At the r2SCAN+U level, orthorhombic Ba2YCu2CoO7 [#47] shows a gap slope with pressure of -17.0 meV/GPa, a calculated gap slope with log volume of 1.90 eV, a calculated least direct gap slope with log volume of -1.48 eV, a log moment slope with log volume of 0.04 and a hydrostatic bulk modulus of 111 GPa.
According to r2SCAN+rVV10, orthorhombic Pb3O2I2 [#62] has a gap slope with pressure of -83.9 meV/GPa, a calculated gap slope with log volume of 1.87 eV, a calculated least direct gap slope with log volume of 0.74 eV and a hydrostatic bulk modulus of 22.3 GPa.
At the DFT (r2SCAN) level, Rh2O3(II)-type Ga2O3 shows a gap slope with pressure of 44.1 meV/GPa, a calculated gap slope with log volume of -10.4 eV, a calculated least direct gap slope with log volume of -10.2 eV and a hydrostatic bulk modulus of 236 GPa. Measurements on Ga2O3 (β, C2/m) find a bulk modulus of 202 GPa.
At the r2SCAN+rVV10 level, monoclinic Sr3SbP [#14] shows a gap slope with pressure of 32.4 meV/GPa, a calculated gap slope with log volume of -1.10 eV, a calculated least direct gap slope with log volume of -1.15 eV and a hydrostatic bulk modulus of 33.9 GPa.
According to r2SCAN+U, triclinic NiPdF5 [#2] has a gap slope with pressure of -44.9 meV/GPa, a calculated gap slope with log volume of 1.41 eV, a calculated least direct gap slope with log volume of 1.26 eV, a log moment slope with log volume of 0.14 and a hydrostatic bulk modulus of 31.4 GPa.
At the r2SCAN+U level, MnVAsO6 [P-31c] shows a gap slope with pressure of -47.8 meV/GPa, a calculated gap slope with log volume of 5.92 eV, a calculated least direct gap slope with log volume of 7.37 eV, a log moment slope with log volume of -0.14 and a hydrostatic bulk modulus of 124 GPa.
According to r2SCAN+rVV10, rhombohedral TcCl3 [#166] has a gap slope with pressure of -67.2 meV/GPa, a calculated gap slope with log volume of 0.78 eV, a calculated least direct gap slope with log volume of 1.01 eV, a log moment slope with log volume of -0.34 and a hydrostatic bulk modulus of 11.6 GPa.
According to DFT (r2SCAN), orthorhombic AgCuS [#63] has a gap slope with pressure of 46.8 meV/GPa, a calculated gap slope with log volume of -2.09 eV, a calculated least direct gap slope with log volume of -2.10 eV and a hydrostatic bulk modulus of 44.7 GPa.
At the r2SCAN+U level, Cs4CdNi3F12 [R-3m] shows a gap slope with pressure of 39.2 meV/GPa, a calculated gap slope with log volume of -2.11 eV, a calculated least direct gap slope with log volume of -2.27 eV, a log moment slope with log volume of -0.01 and a hydrostatic bulk modulus of 53.8 GPa.
According to r2SCAN+rVV10, monoclinic TlGaS2 has a gap slope with pressure of -88.3 meV/GPa, a calculated gap slope with log volume of 3.50 eV, a calculated least direct gap slope with log volume of 3.41 eV and a hydrostatic bulk modulus of 39.6 GPa.
At the DFT (r2SCAN) level, AgTa2O6 [C2/m] shows a gap slope with pressure of 3.6 meV/GPa, a calculated gap slope with log volume of -0.41 eV, a calculated least direct gap slope with log volume of -0.59 eV, a log moment slope with log volume of 0.37 and a hydrostatic bulk modulus of 115 GPa.
According to DFT (r2SCAN), Rb2HAsO4·2H2O [P21/c] has a gap slope with pressure of 134 meV/GPa, a calculated gap slope with log volume of -3.38 eV, a calculated least direct gap slope with log volume of -3.75 eV and a hydrostatic bulk modulus of 25.2 GPa.
At the r2SCAN+U+rVV10 level, triclinic LiWCl6 [#1] shows a gap slope with pressure of -74.9 meV/GPa, a calculated gap slope with log volume of 1.09 eV, a calculated least direct gap slope with log volume of 1.08 eV, a log moment slope with log volume of 0.03 and a hydrostatic bulk modulus of 14.5 GPa.
At the r2SCAN+rVV10 level, monoclinic Ag2CdSiTeSe3 [#8] shows a gap slope with pressure of 54.2 meV/GPa, a calculated gap slope with log volume of -2.56 eV, a calculated least direct gap slope with log volume of -2.44 eV and a hydrostatic bulk modulus of 47.3 GPa.
According to r2SCAN+U, orthorhombic ZnVO3 [#62] has a gap slope with pressure of -15.7 meV/GPa, a calculated gap slope with log volume of 3.30 eV, a calculated least direct gap slope with log volume of 3.12 eV, a log moment slope with log volume of 0.68 and a hydrostatic bulk modulus of 210 GPa.
According to r2SCAN+rVV10, triclinic C28H16Cu2F8N2O10 [#2] has a gap slope with pressure of 8.0 meV/GPa, a calculated gap slope with log volume of -0.16 eV, a calculated least direct gap slope with log volume of -0.47 eV and a hydrostatic bulk modulus of 19.4 GPa.